Calculated properties

Crystal  Space group  Case  Functional  Remark  Result
wurtzite AlN  P63mc  Hf on Al's site next to Li on Al's site, charge -1, atom: Li with 4 N at 1.98 to 2.08 Å, part of the defect  DFT-r2SCAN  -  ground-state partial charge on lithium from Bader analysis 0.83 e
added Li atom in a-TiB₂  -  relaxed from the largest voids, mean over sites  DFT-r2SCAN  a learned potential made the glass  Bader charge of Li at the transition state of the easiest hop 0.81 e; Bader atomic volume of Li at the saddle point of the lowest-barrier jump 2.9 Å^3; μ(Li) at the saddle point, lowest-barrier hop 0 μB; minimum Li–neighbour separation at the saddle point of the most facile hop 2.00 Å